DFT results

Q: What does GGA-PBEsol give for MnW2Co3Pt3Ni3 in P-1 (remark: doubtful: it relaxed to a cell whose proportions differ from the given one's by over 8%)?
A: The magnetization M is 0.40 μB/atom.